crystal	symmetry	case	method	remark	minimum C-Pd distance [angstrom]	distance from C to the nearest occupied ideal Pd lattice site [angstrom]	distance from C to the nearest Pd vacancy [angstrom]
Pd	Fm-3m	C trapped at a vacancy, C next to 5 Pd	r2SCAN meta-GGA	run without spin, though r2SCAN would give the crystal moments	1.95	1.86	2.1